Calculated properties

crystal & system & theory & remark & result \\
\hline
gaseous Si2Cl6 & name: hexachlorodisilane (HCDS) & G0W0@ωB97X-D3(BJ)//ωB97X-D3(BJ) & - & binding energy of occupied level 1, counted from the highest, with levels of like energy grouped 10.9 eV; binding energy of occupied level 2, counted from the highest, with levels of like energy grouped 12.1 eV; binding energy of occupied level 3, counted from the highest, with levels of like energy grouped 12.3 eV; binding energy of occupied level 4, counted from the highest, with levels of like energy grouped 12.7 eV; binding energy of occupied level 5, counted from the highest, with levels of like energy grouped 13.2 eV; binding energy of occupied level 6, counted from the highest, with levels of like energy grouped 14.8 eV \\
gaseous YBr & name: yttrium monobromide & G0W0@ωB97X-D3(BJ)//ωB97X-D3(BJ) & not checked against measurements & binding energy of occupied level 1, counted from the highest, with levels of like energy grouped 6.4 eV; binding energy of occupied level 2, counted from the highest, with levels of like energy grouped 10.8 eV; binding energy of occupied level 3, counted from the highest, with levels of like energy grouped 11.5 eV; binding energy of occupied level 4, counted from the highest, with levels of like energy grouped 23.2 eV; binding energy of occupied level 5, counted from the highest, with levels of like energy grouped 34.2 eV \\
gaseous GaCl(OEt) & name: chloro(ethoxo)gallium & G0W0@ωB97X-D3(BJ)//ωB97X-D3(BJ) & not checked against measurements & binding energy of occupied level 1, counted from the highest, with levels of like energy grouped 8.8 eV; binding energy of occupied level 2, counted from the highest, with levels of like energy grouped 10.7 eV; binding energy of occupied level 3, counted from the highest, with levels of like energy grouped 11.0 eV; binding energy of occupied level 4, counted from the highest, with levels of like energy grouped 11.7 eV; binding energy of occupied level 5, counted from the highest, with levels of like energy grouped 11.7 eV; binding energy of occupied level 6, counted from the highest, with levels of like energy grouped 11.8 eV \\
gaseous NbCl5(py) & name: pentachloro(pyridine)niobium & G0W0@ωB97X-D3(BJ)//ωB97X-D3(BJ) & not checked against measurements & binding energy of occupied level 1, counted from the highest, with levels of like energy grouped 10.4 eV; binding energy of occupied level 2, counted from the highest, with levels of like energy grouped 10.4 eV; binding energy of occupied level 3, counted from the highest, with levels of like energy grouped 10.9 eV; binding energy of occupied level 4, counted from the highest, with levels of like energy grouped 11.0 eV; binding energy of occupied level 5, counted from the highest, with levels of like energy grouped 11.2 eV; binding energy of occupied level 6, counted from the highest, with levels of like energy grouped 11.3 eV \\